Calculated properties

When the point defect Re_{Fe} in rhombohedral FeLa2LiO6 (space group R-3) (1 of 4 replaced) is calculated with r²SCAN (remark: not the ground state), the a is 5.476 Å, the lattice parameter c is 13.25 Å, the mean dopant–neighbour distance over the 6 closest atoms is 1.869 Å and the volume change per atom is 2.312 %.